First-principles data

formula  symmetry  system  theory  θD^el [K]
ordered In0.5Ga0.5P  P3m1  m/n superlattice, m = 3, n = 3  MACE-MPA-0+D3(BJ) (machine-learned potential)  320.4
YLuNb2O8  C2  1 + 1 superlattice  MACE-MPA-0+D3(BJ) (machine-learned potential)  463.3